Computed values

BaCu2Al [Pmmn], (010) surface, 10.4 Å film; TM; work function: 3.32 eV
Y-Pd-Al compound YPdAl<sub>5</sub> [P4/mmm, tetragonal], silver substitutional on palladium (Ag<sub>Pd</sub>), site fraction 1/4; SG4; density of states within about 0.4 eV of the Fermi level: 0.330 states/eV per atom
Zr<sub>5</sub>Sb<sub>4</sub> (zirconium antimonide) [P6<sub>3</sub>/mcm, hexagonal], bismuth substitutional on antimony (Bi<sub>Sb</sub>) (8-fold site), site fraction 1/16; r2SCAN; substitution energy: 1.04 eV
Zr<sub>2</sub>Fe<sub>3</sub>Si (zirconium iron silicide) [P6<sub>3</sub>/mmc, hexagonal], hafnium substitutional on zirconium (Hf<sub>Zr</sub>), 8.33% Hf substitution; GAM; density of states within about 0.4 eV of the Fermi level: 0.621 states/eV per atom; spin polarisation near the Fermi level: -0.86 %; net spin moment of the cell: 27.34 μB; largest spin moment on one atom: 1.962 μB
YbAgO2 [R-3m], neutral Yb vacancy, 28-atom cell; HSE06; density of states within about 0.4 eV of the Fermi level: 0.617 states/eV per atom
K<sub>3</sub>NiO<sub>2</sub> (potassium nickel oxide) [P4<sub>2</sub>/mnm, tetragonal]; PBEsol; density of states within about 0.4 eV of the Fermi level: 0.470 states/eV per atom; spin polarisation near the Fermi level: -98.34 %; largest spin moment on one atom: 0.748 μB
scandium monogermanide (ScGe) [Pnma, orthorhombic], lead substitutional on germanium (Pb<sub>Ge</sub>), 6.25% Pb substitution; PBEsol; density of states within about 0.4 eV of the Fermi level: 0.508 states/eV per atom
Sn<sub>2</sub>Pb<sub>3</sub>Se<sub>5</sub>S [C2/m, monoclinic]; PBEsol; density of states within about 0.4 eV of the Fermi level: 0.322 states/eV per atom
Na2LaYTe2S2 [P2/m]; r2SCAN; formation energy: -1.81 eV per atom
CsAgCdTe<sub>2</sub> (cesium silver cadmium telluride) [I-4m2, tetragonal], (100) face, d<sub>slab</sub> = 6.8 Å; r2SCAN; mean distance to the nearest neighbour: 2.946 Å; distance between the film's outermost nuclei: 5.340 Å; shortest distance between two atoms: 2.675 Å
ZrSnPtSeS<sub>5</sub> [Cm, monoclinic]; HSE06; calculated band gap: 1.82 eV
Nb-Rh-Au compound Nb<sub>2</sub>RhAu<sub>2</sub> [Immm, orthorhombic]; MS-PBEl; density of states within about 0.2 eV of the Fermi level: 0.664 states/eV per atom
W<sub>2</sub>CrSe<sub>4</sub>Te<sub>2</sub> [P3m1, trigonal], neutral tellurium-on-tungsten antisite defect (Te<sub>W</sub>) (site 2 of 2), cell size N<sub>atoms</sub> = 36; rVV10 (remark: doubtful: the cell isn't fully relaxed); calculated gap between filled and empty levels: 0.000 eV
6H-Ba<sub>3</sub>SrTa<sub>2</sub>O<sub>9</sub>; mBJ; calculated widest gap near the Fermi level: 5.307 eV; calculated gap between filled and empty levels: 5.307 eV
V-Mo-Ru compound VMoRu [P4/nmm, tetragonal], (100) face, d<sub>slab</sub> = 12.1 Å; r²SCAN+SOC; density of states within about 0.2 eV of the Fermi level: 0.889 states/eV per atom
Pt-Sn compound Pt<sub>4</sub>Sn [I4/m, tetragonal], (100) face, d<sub>slab</sub> = 9.4 Å; r²SCAN+SOC; work function: 5.06 eV
V-Ru compound V<sub>11</sub>Ru [Immm, orthorhombic], (001) face, d<sub>slab</sub> = 12.5 Å; r2SCAN; mean distance to the nearest neighbour: 2.503 Å; distance between the film's outermost nuclei: 10.42 Å; shortest distance between two atoms: 2.457 Å
Ta<sub>2</sub>V<sub>2</sub>GaGe (tantalum vanadium gallium germanide) [C2/m, monoclinic]; BEEF-vdW; density of states within about 0.4 eV of the Fermi level: 0.725 states/eV per atom
MoPt<sub>7</sub>N<sub>16</sub> (molybdenum platinum nitride) [P1, triclinic], close dopant pair; BEEF-vdW; net spin moment of the cell: 2.07 μB; largest spin moment on one atom: 0.906 μB
Mg<sub>2</sub>GaBiN<sub>4</sub> (magnesium gallium bismuth nitride) [Pmc2<sub>1</sub>, orthorhombic]; r2SCAN; bulk modulus: 129 GPa
In<sub>4</sub>SnTe<sub>5</sub> (indium tin telluride) [I4/mmm, tetragonal], (001) face, d<sub>slab</sub> = 15.5 Å; HSE06; density of states within about 0.2 eV of the Fermi level: 0.366 states/eV per atom
Nb-Mo compound Nb<sub>7</sub>Mo [I4/mmm, tetragonal], tungsten substitutional on molybdenum (W<sub>Mo</sub>), site fraction 1/4; PET-OMAD-S (machine-learned potential); substitution energy: 0.18 eV
CrSeI [P2<sub>1</sub>/m, monoclinic], sulfur substitutional on selenium (S<sub>Se</sub>), site fraction 1/8; LDA; net spin moment of the cell: 24 μB; largest spin moment on one atom: 3.323 μB
K<sub>2</sub>TlBr<sub>3</sub> (potassium thallium bromide) [Immm, orthorhombic]; HSE12; calculated band gap: 4.82 eV